Calculated properties

- C₂₄H₁₆Cl₂CuN₂O₄ (P1̄): r2SCAN+rVV10 bulk over shear modulus 2.45, longitudinal sound speed 4.07 km/s, transverse sound speed 2.09 km/s, mean sound speed 2.35 km/s, Debye temperature 318 K, minimum lattice thermal conductivity 0.95 W/(m K)
- manganese hafnium selenide Mn₂HfSe₄ (P4₁22): DFT-r2SCAN mean Bader basin volume (Mn) 14.0 Å³, mean Bader basin volume (Hf) 13.3 Å³, mean Bader basin volume (Se) 31.7 Å³
- Ca₃Au₉In₂ intermetallic (Immm): DFT-r2SCAN energy of formation -0.57 eV per atom
- Cu2SeS (I-42d): DFT-r2SCAN plasma frequency 4.96 eV, rms Fermi velocity 4.65 ×10⁵ m/s, resistivity times mean free path 10.2 ×10⁻¹⁶ Ω m², lowest plasma frequency 4.78 eV, highest plasma frequency 5.29 eV, resistivity times mean free path along best axis 9.43 ×10⁻¹⁶ Ω m²
- MgRhGa intermetallic (P6̄2m): DFT-r2SCAN interband ε2 (0.5 eV) 78, interband ε2 (0.75 eV) 57, interband ε2 (1 eV) 31, interband ε2 (1.25 eV) 35, interband ε2 (1.5 eV) 28, interband ε2 (2 eV) 18
- yttrium ruthenium gallium germanide Y₂RuGa₄Ge₂ (I4/mmm): DFT-r2SCAN electrons per atom (filled shells, Y 4d) 2.2, band centre from the Fermi level (filled shells, Y 4d) -2.60 eV, electrons per atom (filled shells, Ru 4d) 7.6, band centre from the Fermi level (filled shells, Ru 4d) -2.45 eV, electrons per atom (filled shells, Ga 4s) 1.0, band centre from the Fermi level (filled shells, Ga 4s) -6.73 eV
- Hf2Ru3Sb2 (R3m): DFT-r2SCAN shear modulus 94.2 GPa, Young's modulus 242 GPa, Poisson ratio 0.29, density 11.8 g/cm³, hydrostatic bulk modulus 188 GPa, universal anisotropy index 0.01
- vanadium nickel germanide V₂Ni₉Ge (P4/mmm): DFT-r2SCAN electrons per atom (filled shells, Ge 4p) 3.2, band centre from the Fermi level (filled shells, Ge 4p) -5.05 eV
- bismuth mercury nitride BiHgN (C2/m): r2SCAN+rVV10 nearest neighbours (N–N) 1.10 Å, nearest neighbours (Bi–Hg) 2.90 Å
- ScHf5Co6 (Immm): DFT-r2SCAN net moment 0.42 μB per atom
- Sr₂Ni₂Cu₁₅ intermetallic (R3̄m): DFT-r2SCAN width of hyperbolic range 0.00 eV, mean interband ε2 from 800 to 2500 nm 40
- CaAg₆Ga₄ intermetallic (P6̄m2): DFT-r2SCAN electrons per atom (filled shells, Ag 4d) 9.8, band centre from the Fermi level (filled shells, Ag 4d) -5.35 eV, electrons per atom (filled shells, Ga 4s) 1.4, band centre from the Fermi level (filled shells, Ga 4s) -6.52 eV, electrons per atom (filled shells, Ga 4p) 2.6, band centre from the Fermi level (filled shells, Ga 4p) -3.13 eV
- barium gold arsenide Ba₂Au₇As (P4̄m2): DFT-r2SCAN states at the Fermi level per eV per atom of its element (Ba 5d) 0.26, states at the Fermi level per eV per atom of its element (Au 5d) 0.071, states at the Fermi level per eV per atom of its element (As 4s) 0.030, states at the Fermi level per eV per atom of its element (As 4p) 0.56
- Zr4CoNiP2 (Pm): DFT-r2SCAN computed band gap 0.00 eV
- Ba₆MgCu₂ intermetallic (Immm): DFT-r2SCAN volume 43.8 Å³ per atom
- La2MgZr (P4/mmm): DFT-r2SCAN volume 30.0 Å³ per atom